1. KSr3Ir2Ta2O12 [P42/n]: r²SCAN volume per atom 12.6 Å³/atom
2. monoclinic Na<sub>3</sub>GeTe<sub>3</sub> [P2<sub>1</sub>/c]: r2SCAN+rVV10 volume per atom 31.1 Å³/atom
3. triclinic CsK<sub>3</sub>Sn<sub>2</sub>Cl<sub>8</sub> [P1]: r²SCAN theoretical E<sub>gap</sub> 4.32 eV
4. LiIn3As2Te2 [P-4m2]: r2SCAN+rVV10 formation energy per atom -0.55 eV/atom
5. orthorhombic NiPt<sub>3</sub>Si<sub>4</sub> [Pmn2<sub>1</sub>]: r²SCAN calculated density 10.93 g cm⁻³, ΔE vs. competing phases 6 meV per atom, electronic DOS g(E<sub>F</sub>) 0.24 per eV per atom
6. BaGe2O5 [Cmce], (001) surface: the study of adsorption in HSE06+D4 (starting from r2SCAN's structures) energy of adsorption of CO from the D4-corrected HSE06 hybrid functional -0.27 eV
7. (110)-oriented orthorhombic RbNbW<sub>2</sub>O<sub>9</sub> surface [Cmm2]: r²SCAN E<sub>vac</sub> − E<sub>VBM</sub> 6.61 eV
8. monoclinic AgGaOS [P2<sub>1</sub>/c]: r²SCAN r2SCAN-calculated ε<sub>inf</sub> 5.39
9. orthorhombic Mg<sub>3</sub>HgSe<sub>4</sub> [Pmn2<sub>1</sub>]: r2SCAN+rVV10 net magnetic moment μ 0.00 μB per atom
10. monoclinic CsNaLiAlO<sub>3</sub> [C2/m]: PBE0 net magnetic moment μ 0.00 μB per atom
11. orthorhombic RbCu<sub>2</sub>TaTe<sub>2</sub>Se<sub>2</sub> [Ama2]: r2SCAN+rVV10 volume per atom 28.4 Å³/atom
12. monoclinic Ca<sub>4</sub>Zr<sub>3</sub>W<sub>4</sub>C<sub>8</sub> [C2/m]: r²SCAN volume per atom 15.7 Å³/atom
13. cubic Ag<sub>12</sub>RhWO<sub>8</sub>(PO<sub>4</sub>)<sub>2</sub> [F23]: r²SCAN formation energy per atom -0.91 eV/atom
14. pyrochlore La2Ti2O7 [Fd-3m], (111) surface: r²SCAN (remark: may be polar) E<sub>surf</sub> 1.14 J/m^2
15. monoclinic FeB<sub>3</sub> [P2<sub>1</sub>/m]: r²SCAN calculated density 5.05 g cm⁻³, ΔE vs. competing phases 54 meV per atom, cohesive energy 5.89 eV/atom, electronic DOS g(E<sub>F</sub>) 0.03 per eV per atom
16. GeSi2 [I41/amd]: r²SCAN bulk modulus K 89 GPa
17. triclinic Rb<sub>18</sub>Ti<sub>4</sub>O<sub>17</sub> [P-1], oxygen self-interstitial: r²SCAN V(host + one O atom) − V(host) -7.3 Å3, change in total cell magnetisation on addition of one oxygen atom 2 Bohr magnetons
18. tetragonal Mo<sub>7</sub>Tc<sub>2</sub>Pb [P4/nmm]: PBEsol volume per atom 16.3 Å³/atom
19. (11-20)-oriented rhombohedral NiSc<sub>7</sub>I<sub>12</sub> surface [R-3]: r2SCAN+rVV10 CO adsorption energy E<sub>ads</sub> from the exchange-correlation functional used in this trial -0.74 eV, internal bond length r of CO(ads) 1.128 Å
20. monoclinic yttrium metaborate (YB<sub>3</sub>O<sub>6</sub>) [C2/c], (001)-oriented surface: r²SCAN E<sub>vac</sub> − E<sub>VBM</sub> 6.16 eV
21. triclinic LiCu<sub>4</sub>Mg<sub>9</sub>BeAl<sub>5</sub>Te<sub>20</sub> [P1]: r2SCAN+rVV10 net magnetic moment μ 0.00 μB per atom
22. (011)-oriented monoclinic Sc<sub>4</sub>SiTe<sub>3</sub> surface [P2/c]: r²SCAN E<sub>vac</sub> − E<sub>F</sub> 3.39 eV
23. Ta2S [P4/nmm]: r2SCAN+rVV10 calculated density 12.90 g cm⁻³, ΔE vs. competing phases 50 meV per atom, cohesive energy 7.28 eV/atom, electronic DOS g(E<sub>F</sub>) 0.61 per eV per atom
24. orthorhombic La<sub>3</sub>InTe<sub>2</sub> [Cmcm]: r2SCAN+rVV10 formation energy per atom -1.44 eV/atom
25. celestine (strontium sulphate) [Pnma]: HSE06 theoretical direct band gap 8.12 eV, calculated density 3.90 g cm⁻³, ΔE vs. competing phases 14 meV per atom; vs observed: density 4 g/cm³ (celestite, specific gravity)
26. trigonal NaLiNb<sub>2</sub>Te<sub>4</sub> [P-3m1]: HSE06 theoretical E<sub>gap</sub> 0.83 eV
27. monoclinic Pb<sub>31</sub>TeSe<sub>32</sub> [Cm]: HSEsol calculated density 8.27 g cm⁻³, ΔE vs. competing phases 29 meV per atom
28. orthorhombic scandium sesquiselenide (Sc<sub>2</sub>Se<sub>3</sub>) [Fddd]: HSE06 theoretical direct band gap 1.47 eV; vs observed: band gap 2.13 eV
29. hexagonal W<sub>2</sub>TeSe<sub>3</sub> [P-6m2]: HSE06 theoretical direct band gap 1.08 eV, bandgap calculated with spin–orbit coupling (SOC) 0.76 eV
30. beta-dibarium titanate: PBEsol G-modulus 31 GPa, E 82 GPa
31. orthorhombic Be<sub>2</sub>TeSe [Cmmm]: r2SCAN+rVV10 G-modulus 32 GPa, E 82 GPa
32. MoReSi3 [I4mm], (110) surface: r²SCAN E<sub>surf</sub> 1.82 J/m^2